Within r²SCAN, CrVN2 [P63/mmc] is found to have a largest atomic magnetic moment of 2.10 Bohr magnetons, a Js of 0.00 T, a magnitude of the spin polarization at the Fermi level of 0.00 % and a min(E_non-FM) − EFM of -321 meV per magnetic atom.
Al3CaMg5Na3P8 [P1, triclinic] was studied in HSE06, where its computed energy gap equals 2.4 eV.